Calculated properties

| compound | case | method | remark | ⁶⁷Zn NMR quadrupolar coupling parameter C_Q [MHz] |
|---|---|---|---|---|
| amorphous In-Ga-Zn oxide (In:Ga:Zn = 1:1:4) | Zn atom (bonded to 4 O at 1.92 to 2.03 Å), defect-free, quenched sample 4 | HSE06 on r2SCAN geometries | such values missed their lab check; a learned potential made the glass | 21.5 |